* cobalt monoboride (CoB) (space group Pnma), under biaxial strain of +0.8% in the (001) plane: WC theoretical E$_{g}$ 0.0 eV; vs expt.: unstrained CoB (Pnma): band gap 0 eV (a metal, no gap)
* SrSnS$_{2}$ (space group Pmc2$_{1}$): rev-vdW-DF2 (remark: doubtful) directionally averaged hole effective mass (harmonic mean) 0.097 m_0
* ScBr2I (space group P63/mmc): DFT (PBEsol) formation enthalpy -1.3 eV atom⁻¹
* Al4NP2As (space group Pmm2), -0.5% uniaxial strain along [001]: DFT (r2SCAN) length of lattice vector a 3.735 Å, unit-cell parameter b 3.738 Å, c lattice constant 10.24 Å, crystal density 3.006 g/cc, mean distance to the closest neighbouring atom 2.231 Å, distance from arsenic to the closest atom in its first coordination shell 2.388 Å
* La$_{2}$PtAuZn$_{4}$ (space group Amm2): DFT (PBEsol) (remark: without LO-TO splitting) ω$_{max}$(Γ) 190 cm-1
* Zr$_{2}$MoAu (space group Fm-3m): DFT (PBEsol) mean atomic volume 19 Å^3/atom
* Rh$_{2}$In$_{3}$ (space group P-3m1), -2.4% uniaxial deformation along [0001]: DFT (r2SCAN) (remark: without LO-TO splitting) ω$_{max}$(Γ) 222 cm-1
* CaNi4SiP2 (space group P4/mmm): DFT (r2SCAN) mean atomic volume 13 Å^3/atom